Calculated properties

substitutional As at the Pt site 4.0 Å below the Si-terminated PtSi(011) surface (axes b < a < c) was studied in BEEF-vdW on rescaled rev-vdW-DF2 geometries (remark: the same calculation in rev-vdW-DF2 missed its lab check on pure metals), where its substitution energy (As taken from gaseous AsH3 minus 3/2 H2, Pt returned to solid Pt) equals 2.38 eV.
Within r2SCAN+rVV10, Zn-Ta co-doped wurtzite AlN with 8.33% Zn and 4.17% Ta on the cation sites (stress-free, one quasi-random Al42Zn4Ta2N48 cell) is found to have a mean Born effective charge of Al (perpendicular to c) of 2.58 e, a mean Born effective charge of Al (along c) of 2.73 e, a mean Born effective charge of Zn (perpendicular to c) of 1.77 e, a mean Born effective charge of Zn (along c) of 1.88 e, a mean Born effective charge of Ta (perpendicular to c) of 3.64 e and a mean Born effective charge of Ta (along c) of 4.17 e.
polar orthorhombic (Pca21) ZrO2 with Y on 6.25% of the cation sites, Si on 3.12% of the cation sites and compensating vacancies on 1.56% of the O sites (stress-free, one quasi-random Zr29Y2SiO63 cell, uniform polarization reversal through the tetragonal structure) was studied in r2SCAN (remark: the same calculation in r2SCAN+rVV10 missed its lab check; real films switch at far lower fields), where its intrinsic coercive field from the path's steepest slope (forward) equals 14.2 MV/cm and its intrinsic coercive field from the path's steepest slope (backward) equals 12.3 MV/cm.
Within ωB97M-V/SMD//B3LYP-D4, the intermediate in the aqueous cleavage of the Si-C bond of SiF-CH2 at a corner of the cage Si4(CH2)6, whose other corners bear H (a cluster model of SiC) by HF (3 further explicit waters, etchant at 1 mol/L, associative path; at this point: adduct) is found to have a Si-C Wiberg bond order (bond to the leaving group) of 0.67, an intrinsic atomic orbital charge on the central Si of 1.63 e and an intrinsic atomic orbital charge on the leaving C of -1.10 e.
gaseous SnHI (name: hydridoiodotin) was studied in ωB97X-D3(BJ), where its Sn-H distance equals 1.764 Å, its Sn-I distance equals 2.673 Å and its H-Sn-I angle equals 93 degrees.
Within HSE06 ΔSCF on r2SCAN geometries, a Zn atom (neighbours O at 1.94, 1.97, 2.03 and 2.15 Å; nearest metal Zn at 2.72 Å; 3.2 Å from the defect) at an O vacancy (charge +2; the missing O was bonded to 4 Zn; nearest metals Zn at 2.2 Å, Zn at 2.6 Å, Zn at 3.0 Å, Ga at 3.1 Å and Zn at 3.2 Å) in non-crystalline Ga-Zn oxide of metal composition Ga:Zn = 1:2 (remark: not checked against measurements; a learned potential made the glass; without the cell's charged background, about 0.2 eV higher per unit of positive charge) is found to have a core-level Zn 2p binding-energy shift (relative to its element's mean in the defect-free film) of 0.19 eV.
H hopping between interstitial positions in 3C-carborundum (path: the lowest for long-range travel, charge +1) was studied in r2SCAN (remark: not checked against measurements), where its migration barrier at a hydrostatic volume change of -1.5% equals 0.532 eV, its migration barrier at a hydrostatic volume change of +1.5% equals 0.568 eV, its migration barrier at -2% biaxial strain in the (001) plane in the most favourable orientation equals 0.458 eV, its migration barrier at -1% strain under uniaxial stress along [110] in the most favourable orientation equals 0.504 eV and its migration barrier at +1% strain under uniaxial stress along [110] in the most favourable orientation equals 0.575 eV.
The etch reaction Ir(s) + 3 Hacac(g) → Ir(acac)3(g) + 1.5 H2(g) of bulk Ir [Fm-3m] was studied in RPBE//r2SCAN+rVV10 (remark: only r2SCAN+rVV10 has a lab check's verdict), where its overall reaction energy per atom removed equals 1.87 eV.
the gas-phase ion-pair formation e⁻ + SnH2Me2 → SnH2Me⁺ + CH3⁻ + e⁻ was studied in PBE0-D3(BJ)//ωB97X-D3(BJ) (remark: not checked against measurements), where its thermochemical threshold energy at 0 K equals 10.05 eV.
Within ωB97X-D3(BJ), the gas-phase formation of RhH(CO)2 and SiCl(CH3)3 from RhCl(CO)2 and SiH(CH3)3 via ligand exchange is found to have a transition-state entropy at 298 K and 1 bar (relative to the separated reactants, singlet path, step 1 of 2) of -183.6 J/(mol K) and a zero-point contribution to the transition-state enthalpy (relative to the separated reactants, singlet path, step 1 of 2) of 3.6 kJ/mol.
the gas-phase dissociation IrH(chd) → IrH + chd (chd: 1,3-cyclohexadiene) was studied in B2GP-PLYP-D3(BJ)//ωB97X-D3(BJ) (remark: not checked against measurements), where its bond dissociation energy at 0 K equals 3.36 eV.
Within transition-state theory on PBEsol with r2SCAN+rVV10's prefactor, Cu/Al(111) (single adatom, B step, triangular microfacet) (remark: the same calculation in r2SCAN+rVV10 missed its lab check on barriers; the prefactor is assumed, and may be tenfold off; only a scale, as the barrier is under 3 kT) is found to have a rate per path of descending the step by exchange (25 °C) of 2.1e+12 s⁻¹, a rate per path of descending the step by exchange (100 °C) of 2.2e+12 s⁻¹, a rate per path of descending the step by exchange (250 °C) of 2.3e+12 s⁻¹ and a rate per path of descending the step by exchange (400 °C) of 2.4e+12 s⁻¹.
Within CCSD(T)//ωB97X-D3(BJ), the gas-phase dissociative electron attachment e⁻ + SeBr → Se⁻ + Br (remark: not checked against measurements) is found to have a thermochemical threshold energy at 0 K of 0.25 eV.
Pca2₁ Hf0.5Zr0.5O2 with 6.25% La on cation sites, compensated by vacancies on 1.56% of O sites ((001) film at -1% biaxial strain, one quasi-random Hf15Zr15La2O63 cell, uniform polarization reversal with the polar and spacer layers swapping roles) was studied in r2SCAN (remark: the same calculation in r2SCAN+rVV10 missed its lab check; real films switch at far lower fields), where its intrinsic coercive field from the path's steepest slope (forward) equals 11.7 MV/cm and its intrinsic coercive field from the path's steepest slope (backward) equals 5.6 MV/cm.
O3 adsorbed at the bare (110) facet of NiAl (coverage 1.08 per nm², reacted: split into 3 × O (on Al and Ni), 2 O-O bonds opened) was studied in r2SCAN+rVV10 (remark: this method missed its lab check; other products may be lower), where its reactive adsorption energy from the gas (negative if exothermic) equals -12.00 eV.
Within binary-encounter-Bethe (BEB) theory on Hartree-Fock orbitals with an ωB97M-V threshold, gaseous SiF3(dmae) (name: (2-dimethylaminoethoxy)trifluorosilane) (remark: not checked against measurements) is found to have a total electron-impact ionization cross section at 12 eV of 0.135 Å², a total electron-impact ionization cross section at 15 eV of 0.641 Å², a total electron-impact ionization cross section at 20 eV of 3.12 Å², a total electron-impact ionization cross section at 30 eV of 8.75 Å², a total electron-impact ionization cross section at 50 eV of 14.6 Å² and a total electron-impact ionization cross section at 70 eV of 16.7 Å².
Within LAK + Landauer transport, the asymmetric 64° grain boundary (-2 1 -15)/(6 -3 5) in D022 Al3Ti (remark: the same calculation in r2SCAN missed its lab check on pure metals' clean boundaries; a form of nearly equal energy has another resistance) is found to have a specific resistance of 2.85 fΩ m², a mean electron reflection probability (incident from the (-2 1 -15) grain) of 58.9 %, a mean electron reflection probability (incident from the (6 -3 5) grain) of 60.3 % and a Landauer conductance per area of 0.2088 ×10¹⁵ S/m².
An O atom (bonded to O, In and Zn of the surface) of adsorbed atomic O on bare, unpassivated amorphous InGaZnO4 (coverage 0.86 per nm²) was studied in HSE06 ΔSCF on r2SCAN+rVV10 geometries (remark: not checked against measurements; one small patch, and a learned potential made the glass; a bond of the surface opens; less sure, as electrons probably drifted into a level that the hole pulls down), where its core-level O 1s binding-energy shift (relative to O bonded to 2 H in gaseous H2O) equals -1.66 eV.
the reaction Ta(NH)I5* + H* → Ta(NH)I4* + HI* on N-terminated ε-TaN(10-11) was studied in harmonic transition-state theory on RPBE//rev-vdW-DF2 (remark: a pose with a barely broken bond is lower; the barrier may be far too high, as the path may not begin at the reactant's lowest pose; probably too high; only an estimate, as no saddle converged), where its log10 of the forward rate constant in s⁻¹ (200 °C, per site at unit coverages) equals -0.9, its log10 of the forward rate constant in s⁻¹ (300 °C, per site at unit coverages) equals 1.9 and its log10 of the forward rate constant in s⁻¹ (400 °C, per site at unit coverages) equals 3.9.
rutile TiO2 with 2 Hf for Ti in 8 formula units (one quasi-random cell, stress-free, space group P1, the ideal rutile cell's axes a ≤ b) was studied in PBEsol on r2SCAN+rVV10 geometries (remark: not checked against measurements), where its mean Born effective charge of Ti along a equals 5.92 e, its mean Born effective charge of Ti along b equals 5.92 e, its mean Born effective charge of Ti along c equals 7.14 e, its mean Born effective charge of Hf along a equals 5.69 e, its mean Born effective charge of Hf along b equals 5.68 e and its mean Born effective charge of Hf along c equals 7.13 e.
wurtzite GaN with Be on 6.25% of the cation sites and compensating vacancies on 2.08% of the N sites (stress-free, one quasi-random Ga45Be3N47 cell) was studied in LDA (remark: not checked against measurements), where its electromechanical coupling kt² equals 1.8 %.
removal of one neutral oxygen atom from POCl3⁺ in vacuum to leave PCl3⁺ was studied in ωB97M-V//ωB97X-D3(BJ) (remark: not checked against measurements), where its dissociation energy at 0 K equals 3.96 eV.
Within HSE06-D3(BJ) on r2SCAN+rVV10 geometries, one CH4 molecule on free-standing graphene with a ten-atom hole (two fused rings) whose 8 rim atoms each carry one H (remark: r2SCAN+rVV10 missed its lab check on the few such cases measured) is found to have an adsorption energy (in its physisorption well, negative if bound) of -0.151 eV.
Within r2SCAN, an In atom (bonded to 5 O; 2.85 Å from the defect) at interstitial H (charge +1; as a hydroxyl; nearest metals In at 2.6 Å, In at 2.6 Å, In at 2.7 Å, In at 2.8 Å and In at 2.8 Å) in non-crystalline In-Zn oxide of metal composition In:Zn = 1:1 (remark: not checked against measurements; a learned potential made the glass; includes a lasting rearrangement of the glass; without the cell's charged background, about 0.2 eV higher per unit of positive charge; with the core hole its sign may differ) is found to have an initial-state In 1s binding-energy shift (relative to its element's mean in the defect-free film) of 0.29 eV and an initial-state In 1s binding-energy shift (relative to the same atom without the defect) of -0.19 eV.